Calculated properties

- CaIrNi [Imma]: r²SCAN+rVV10 formation energy -0.37 eV per atom
- AuGeSb [F$\bar{4}$3m]: r²SCAN bulk elastic modulus 86 GPa